Calculated properties

formula	symmetry	theory	remark	ΔH_f [eV/atom]	measured
ordered Nb0.5Ta0.5Si	Cmmm, no. 65	GGA-PBE	-	-0.3	-
Na2CeYSe4	C2/m, no. 12	r²SCAN	doubtful: it includes the strain energy of another functional's geometry	-2.0	-
bismuth telluride	R-3m, no. 166	DFT-LDA	-	-0.2	formation enthalpy = -77.4 kJ/mol (298 K)
K2Hg2AsSb	P-6m2	MACE-MPA-0+D3(BJ) (machine-learned potential)	-	-0.3	-